rev-vdW-DF2 predicts that Mo((CH3)3CN)2 adsorbed on Si-terminated tetragonal MoSi2(112) has a shortest bond from adsorbate Mo to surface Si of 2.51 Å, a shortest bond from adsorbate Mo to surface Mo of 3.14 Å, a shortest bond from adsorbate N to surface Si of 1.72 Å, a shortest bond from adsorbate N to surface Mo of 2.38 Å, a longest C-C bond length within the adsorbate of 1.54 Å and a longest Mo-N bond length within the adsorbate of 2.12 Å.